Formula; Space group; Case; experiment; Functional; Remark; Surface energy γ [J m-2]
SrAg2; Imma; (110) surface, 10.3 Å film; -; DFT (PBE); -; 0.69
SnGe2Te3(010) slab; Cm, #8; 4.2 Å thick; -; DFT (PBE); doubtful: it includes the strain energy of another functional's geometry; 0.13
In3PSb2(11-20) slab; P3m1, #156; 9.1 Å thick; -; PBE+D3; doubtful: it includes the strain energy of another functional's geometry; 0.48
zirconium titanium silicide ZrTiSi2; Pmn2_1, #31; (100) facet, 5.6 Å thick; -; DFT (PBEsol); doubtful: it includes the strain energy of another functional's geometry; 2.06
anatase hafnium oxide(110) slab; -; 5.7 Å thick; -; MACE-MPA-0+D3(BJ) (machine-learned potential); -; 1.70
SnSiC2; R3m; (11-20) surface, 6.7 Å film; -; DFT (PBE); -; 1.82
Fe-Co compound Fe3Co; Immm, #71; (010) facet, 5.9 Å thick; -; DFT (PBEsol); -; 2.78
B2 AlNi(110) slab; -; 16.4 Å thick; -; DFT (r2SCAN); doubtful: it includes the strain energy of another functional's geometry; 1.78
FeSb (iron monoantimonide); P6_3/mmc, #194; (11-20) facet, 8.0 Å thick; -; DFT (PBEsol); doubtful: it includes the strain energy of another functional's geometry; 1.54
Fe2PtPd; P4/mmm; (110) surface, 5.8 Å film; -; DFT (PBE); -; 1.94
indium gallium aluminum phosphide In2GaAlP4; Cm, #8; (010) facet, 8.0 Å thick; -; DFT (PBE); doubtful: it includes the strain energy of another functional's geometry; 0.59
CuFe; R-3m; (11-20) surface, 4.9 Å film; -; EAM (force field); -; 1.70
SiC (silicon carbide); P6_3/mmc, #194; (10-10) facet, 5.0 Å thick; SiC (phase not stated): mean surface energy = 2.8 J/m² (ceramic); non-SCC DFTB (tight binding); -; 1.44
BaNa9; P-6m2; (11-20) surface, 5.8 Å film; -; WC; doubtful: it includes the strain energy of another functional's geometry; 0.35
4H-Au; P63/mmc; (0001) surface, 4.8 Å film; Au (Fm-3m): mean surface energy = 1.35 J/m²; PET-MAD-S 1.6 (machine-learned potential); -; 0.78
W-Ag compound W3Ag; Pm-3m, #221; (111) facet, 9.2 Å thick; -; WC; doubtful: it includes the strain energy of another functional's geometry; 2.66
alpha-gallium oxide(0001) slab; R-3c, #167; 6.7 Å thick; -; SCAN; doubtful: it includes the strain energy of another functional's geometry; 1.21
CsCl-type ruthenium monosilicide(110) slab; -; 8.3 Å thick; -; DFT (PBEsol); doubtful: it includes the strain energy of another functional's geometry; 2.01
hcp Ru; P63/mmc; (10-10) surface, 7.1 Å film; -; PET-OMat-S (machine-learned potential); -; 2.82
Ru-Cu-Al compound Ru4Cu3Al3; C2/m, #12; (100) facet, 7.3 Å thick; -; DFT (PBEsol); doubtful: the cells may differ in a second way, such as a distortion that only some of them made, so their differences needn't come from the stated change; 1.57
ZrTiO4 (zirconium titanate); P2/c, #13; (010) facet, 11.0 Å thick; -; DFT (PBEsol); -; 1.59
B1 lead selenide(110) slab; -; 6.5 Å thick; -; SevenNet-l3i5 (machine-learned potential); -; 0.49
ZnSe (zinc selenide); -; (110) facet, 17.9 Å thick; surface energy = 0.6 J/m² ((110) face, fracture energy, fracture experiments); Stillinger-Weber (force field); -; 0.95
Mn-Fe-Co compound MnFe2Co; P3m1, #156; (11-20) facet, 3.7 Å thick; -; DFT (PBE); doubtful: it includes the strain energy of another functional's geometry; 3.83
matlockite (PbFCl); -; (100) facet, 10.0 Å thick; -; LAK; doubtful: it includes the strain energy of another functional's geometry; 0.43
Pd-Au-Al compound PdAuAl4; R-3m, #166; (11-20) facet, 4.2 Å thick; -; PET-OMAD-S (machine-learned potential); -; 1.32
Hf-W compound HfW; Cmmm, #65; (100) facet, 11.7 Å thick; -; DFT (PBE); -; 2.23
platinum palladium silicide PtPdSi2; Pmn2_1, #31; (100) facet, 5.3 Å thick; -; SevenNet-0 (machine-learned potential); -; 0.85
Ga2Te3 (gallium(III) telluride); Cc, #9; (010) facet, 19.3 Å thick; -; DFT (PBE); -; 0.26
lithium gold copper antimonide Li4AuCuSb2; R3m, #160; (11-20) facet, 11.3 Å thick; -; DFT-LDA; doubtful: it includes the strain energy of another functional's geometry; 0.76
iron nickel boride FeNiB; Ima2, #46; (010) facet, 7.5 Å thick; -; vdW-DF-cx; doubtful: it includes the strain energy of another functional's geometry; 3.50
LaAu; Cmcm; (010) surface, 22.7 Å film; -; SevenNet-0 (machine-learned potential); -; 0.39